Computed values

compound  functional  remark  result
surface reaction MoHO2F_ads → MoO2F_ads + H_ads on single-crystal Mo(110)  harmonic transition-state theory on optB88-vdW//rev-vdW-DF2  the same calculation in rev-vdW-DF2 missed its lab check on barriers  log10(kf/s⁻¹) at 200 °C 11.6; log10(kf/s⁻¹) at 300 °C 11.9; log10(kf/s⁻¹) at 400 °C 12.1; log10 of the reverse rate constant in s⁻¹ at 300 °C, per site at unit coverages 9.8
cleavage of a bond to H in BH2N(C(CH3)(NCH3))(CH3)* forming BHN(C(CH3)(NCH3))(CH3)* and H* on ruthenium (10-15)  harmonic transition-state theory on optB88-vdW//rev-vdW-DF2  the same calculation in rev-vdW-DF2 missed its lab check on barriers  log10(kf/s⁻¹) at 200 °C 11.8; log10(kf/s⁻¹) at 300 °C 12.0; log10(kf/s⁻¹) at 400 °C 12.2; common logarithm of the reaction probability per molecule striking the surface from the gas at 300 °C 0.0